Computed values

- ZnInGaSe4 (I-4): PET-OMAD-S (machine-learned potential) V/N 24.9 Å³ per atom
- TaNb₂VN₄ (Pmm2): r2SCAN ΔHf -1.30 eV/atom
- CdIn₂GeO₆ (R-3), same cell size and shape as CdIn₂SiO₆: B1WC calculated Eg 2.55 eV
- Cu10SnGe (C2/m), at 6 GPa: SG4 calculated Eg 0.00 eV